Computed values

We ran r²SCAN on Ca1 La1 Sb1 Te1 in R3m and found that its V/N is 34.4 Å³ per atom.

We ran PET-OMat-S (machine-learned potential) on Fe5 Mo1 in C2/m and found that its lowest ω_opt(Γ) (< 0 if imaginary) is 160.2 cm⁻¹.